DFT results

According to r2SCAN+rVV10, a neutral Au vacancy in CrAuF6 (space group R-3) (32-atom cell, from the pure elements) has a formation enthalpy of 1.39 eV.
According to r2SCAN+D3(BJ)-ATM, the Cu(i) (q = 0) defect in Ag7Cu2 (space group R-3) (36-atom cell, Cu-rich) has a formation enthalpy of 1.46 eV.
At the PBEsol level, the Pt(Se) (q = 0) defect (site 1 of 2) in a sheet of ordered PtS0.5Se1.5 (24-atom cell, from the pure elements) shows a formation enthalpy of 2.32 eV.
At the r2SCAN+D3(BJ) level, a neutral Cs vacancy in CsRbAg2HfSe4 (space group P2) (36-atom cell, from the pure elements) shows a formation enthalpy of 3.69 eV.
At the r2SCAN+D3(BJ) level, a neutral Ag interstitial in Sr5Ag3 (space group Fmmm) (32-atom cell, Sr-rich) shows a formation enthalpy of 1.00 eV.
According to optPBE-vdW, a neutral Ir vacancy (7-fold site) in La3Ir7Cu2 (space group C2/m) (36-atom cell, from the pure elements) (remark: doubtful: it includes the strain energy of another functional's geometry) has a formation enthalpy of 1.47 eV.
At the PBEsol level, the V(Zn) (q = 0) defect (8-fold site) in Ba4Zn3 (space group R-3m) (28-atom cell, Zn-rich) shows a formation enthalpy of 0.57 eV.
At the r2SCAN level, the V(Hf) (q = 0) defect in Hf2Mn3Ge (space group R-3m) (24-atom cell, from the pure elements) (remark: doubtful) shows a formation enthalpy of 3.37 eV.
According to r2SCAN+SOC, a neutral Pt vacancy in Ti3PtC2 (space group P63/mmc) (48-atom cell, from the pure elements) has a formation enthalpy of 2.30 eV.
According to r2SCAN, the V(Ge) (q = 0) defect in Cu5Ge (space group R32) (24-atom cell, Cu-rich) (remark: doubtful) has a formation enthalpy of 1.36 eV.
According to TM, a neutral Sc-on-Se antisite in YScSe2 (space group P-3m1) (36-atom cell, from the pure elements) (remark: doubtful: it includes the strain energy of another functional's geometry) has a formation enthalpy of 7.00 eV.
At the SCAN level, the V(Mg) (q = 0) defect in MgHf3N4 (space group Pm-3m) (32-atom cell, from the pure elements) (remark: doubtful: it includes the strain energy of another functional's geometry) shows a formation enthalpy of 1.73 eV.
At the LDA level, the Cr(Cu) (q = 0) defect in CrPt6Cu (space group Fm-3m) (32-atom cell, from the pure elements) (remark: doubtful: it includes the strain energy of another functional's geometry) shows a formation enthalpy of -0.72 eV.
According to r2SCAN, a neutral B vacancy in Ca2IrB (space group R3m) (28-atom cell, from the pure elements) has a formation enthalpy of 1.32 eV.
According to PBEsol, the V(C) (q = 0) defect (site 1 of 3) in Hf4NbC5 (space group C2/m) (30-atom cell, from the pure elements) (remark: doubtful: it relaxed to a cell whose proportions differ from the given one's by over 8%) has a formation enthalpy of 1.21 eV.
At the PBEsol level, the V(Ge) (q = 0) defect in ordered Sn0.5Ge0.25Si0.25 (space group Ama2) (32-atom cell, from the pure elements) shows a formation enthalpy of -0.03 eV.
According to MACE-MPA-0 (machine-learned potential), the Ni(Co) (q = 0) defect in Fe2CoNi5 (space group Pbam) (32-atom cell, from the pure elements) has a formation enthalpy of -0.12 eV.
According to HSE06, the V(Si) (q = 0) defect in ordered ZnGe0.5Si0.5N2 (space group I-42m) (40-atom cell, from the pure elements) has a formation enthalpy of 10.92 eV.
At the r2SCAN+D3(BJ)-ATM level, the Se(Hg) (q = 0) defect in HgGa2Se3Te (space group P1) (35-atom cell, from the pure elements) (remark: doubtful: it includes the strain energy of another functional's geometry) shows a formation enthalpy of 1.74 eV.
At the PBEsol level, a neutral H interstitial in Y3PtAu2In3 (space group P31m) (27-atom cell, from the pure elements) shows a formation enthalpy of -0.36 eV.
According to SevenNet-0 (machine-learned potential), a neutral Sr vacancy (next to 4 Ga and 12 Zn) in Sr3Zn8Ga3 (space group P-1) (28-atom cell, from the pure elements) has a formation enthalpy of 1.99 eV.
According to r2SCAN+rVV10, a neutral Fe vacancy in Ba2FeTaO6 (space group Fm-3m) (40-atom cell, from the pure elements) (remark: not the ground state) has a formation enthalpy of 8.42 eV.
According to PBEsol, the In(Au) (q = 0) defect (site 2 of 2) in PdAu4In2 (space group Cmmm) (28-atom cell, from the pure elements) has a formation enthalpy of 0.20 eV.
At the PBEsol level, the V(Pt) (q = 0) defect in Rb2PdPtO4 (space group Pm) (32-atom cell, from the pure elements) (remark: doubtful: it relaxed to a cell whose proportions differ from the given one's by over 8%) shows a formation enthalpy of 3.07 eV.
According to LDA, the V(Ni) (q = 0) defect in NiAu4Cu3 (space group Pmmm) (32-atom cell, from the pure elements) (remark: doubtful: it includes the strain energy of another functional's geometry) has a formation enthalpy of 0.76 eV.
According to HSE06, the Pt(Si) (q = 0) defect (5-fold site) in ordered LaPt2Ge0.5Si1.5 (space group P-4m2) (30-atom cell, from the pure elements) (remark: doubtful: it includes the strain energy of another functional's geometry) has a formation enthalpy of 1.12 eV.
At the MACE-MPA-0 (machine-learned potential) level, a neutral Ca vacancy in CaAuAs (space group P31m) (27-atom cell, from the pure elements) shows a formation enthalpy of 2.90 eV.
According to LDA, the V(O) (q = 0) defect (next to 2 Zr) in Ba3Zr2TiO9 (space group P-3m1) (30-atom cell, from the pure elements) (remark: doubtful: it includes the strain energy of another functional's geometry) has a formation enthalpy of 6.79 eV.
At the PBEsol level, a neutral H interstitial in ZrTa2C3 (space group C2/c) (36-atom cell, from the pure elements) shows a formation enthalpy of 1.52 eV.
At the SCAN level, the Ge(Si) (q = 0) defect (site 4 of 7) in Sn2Ge3Si7 (space group Pm) (24-atom cell, from the pure elements) (remark: doubtful: it includes the strain energy of another functional's geometry) shows a formation enthalpy of -0.12 eV.
According to PBEsol, the B(i) (q = 0) defect in Rh2Pd (space group P-3m1) (27-atom cell, Pd-rich) has a formation enthalpy of -0.39 eV.
According to PBEsol, a neutral Sb-on-Hf antisite in HfZrCSb (space group P63mc) (32-atom cell, from the pure elements) has a formation enthalpy of 4.83 eV.